Simulation summary

| formula | space group | system | theory | result |
|---|---|---|---|---|
| MgCo2 | Fd-3m | tetrahedral spin order | WC | electronic DOS in a window of about ±0.2 eV centered on the Fermi energy 1.484 states/eV per atom; maximum atom-resolved spin moment 0.654 μB; energy referenced to the solution from a parallel initial spin alignment 87.44 meV per Co atom |
| CoTiF6 | Fm-3m | at the lattice parameters of MnTiF6 | DFT-PBEsol | electronic DOS in a window of about ±0.2 eV centered on the Fermi energy 0.874 states/eV per atom; spin polarization near the Fermi level -100 %; isotropic shear modulus μ (Hill approximation) 30.02 GPa; E_Hill 77.79 GPa; elastic stiffness coefficient c11 122.9 GPa; elastic stiffness coefficient c12 33.69 GPa |